Computed values

We ran rev-vdW-DF2 on interstitial chlorine just below the aluminum-terminated (100) surface of RuAl (1.4 Cl nm⁻², minimum-energy subsurface site no deeper than 2.15 Å) (remark: a host atom moved far off its site) and found that its max. host atom displacement is 1.46 Å and its host-lattice strain energy is 3.63 eV.
When the etch step (*O)3SiF + ClF3(g) → (*O)2SiF2 + *OClF2 (ClF3 breaking the Si-O back bond) on α-cristobalite SiO2(101) with 4.9 F per nm² (1.63 nm² cell) is calculated with r2SCAN+rVV10 (remark: not checked against measurements; other bonds change too), the reaction energy from separated reactants to product is 0.25 eV.